When the surface step NH2* + O* ⟶ NH* + OH* on CoSi2(111) terminated by Si is calculated with harmonic transition-state theory on optB88-vdW//rev-vdW-DF2 (remark: the same calculation in rev-vdW-DF2 missed its lab check on barriers; a lower minimum lies just before the saddle), the log10 of the forward rate constant in s⁻¹ (200 °C, per site at unit coverages) is 8.7, the log10 of the forward rate constant in s⁻¹ (300 °C, per site at unit coverages) is 9.7 and the log10 of the forward rate constant in s⁻¹ (400 °C, per site at unit coverages) is 10.1.

When the reaction SiCl* + H* → HCl* + Si* on Si-terminated tetragonal MoSi2(112) precovered with 14.5 O per nm² (supercell area of 1.24 nm²) is calculated with rev-vdW-DF2 (remark: not checked against measurements; the surface itself rearranges; the layer rearranges into a higher form than its reference, and a lower one may exist; the layer has a lower arrangement that the search missed; may include a further rebuilding of the surface), the reaction energy (each species adsorbed separately) is 2.60 eV.